Computed values

Formula, Space group, Functional, Result
ZnRhF6, P3, LDA, net magnetic moment μ 0.12 Bohr magnetons per atom
Mg1 Pb3 Se6 Sn2, #156, HSE06, "computed direct gap Eg,dir 0.389 eV"
Ba1 Co3 O4, #65, AM05, N(E) within ~0.2 eV of EF 0.975 states/eV per atom; spin polarization near the Fermi level -79.88 %; maximum site-projected spin moment 1.490 μ_B
Cu5 Mn1 P1, #123, MACE-MPA-0 (machine-learned potential), E_form 0.05 eV per atom